DFT results

TlAt (Fm-3m); optB88-vdW (remark: without LO-TO splitting); highest optical phonon frequency at Γ 46 cm⁻¹
tetragonal Al$_2$AuZr (P4/mmm); EAM (force field) (remark: doubtful: it relaxed to a cell whose proportions differ from the given one's by over 8%; without LO-TO splitting); highest optical phonon frequency at Γ 234 cm⁻¹
tetragonal CHN (I4mm), at 1.5 GPa; rVV10 (remark: without LO-TO splitting); highest optical phonon frequency at Γ 3104 cm⁻¹
monoclinic ordered LiSn$_{0.5}$Ge$_{0.5}$Se$_{1.5}$S$_{0.5}$ (Cm), +1.6% biaxial strain in the (100) plane, other dimensions held; DFT (r2SCAN) (remark: without LO-TO splitting); highest optical phonon frequency at Γ 346 cm⁻¹
Sc3CoIn2 (P4/mmm); HISS (remark: without LO-TO splitting); highest optical phonon frequency at Γ 267 cm⁻¹
trigonal AlGa$_2$NSb$_2$ (P3m1); PET-OMat-S (machine-learned potential) (remark: without LO-TO splitting); highest optical phonon frequency at Γ 542 cm⁻¹
ZnAl2Se4 (I-42m), -1% biaxial strain in the (110) plane; PET-MAD-S 1.6+D3(BJ) (machine-learned potential) (remark: without LO-TO splitting); highest optical phonon frequency at Γ 420 cm⁻¹
B4 MgSe, +2% biaxial strain in the (0001) plane, other dimensions held; PBEsol+D3(BJ) (remark: without LO-TO splitting); highest optical phonon frequency at Γ 283 cm⁻¹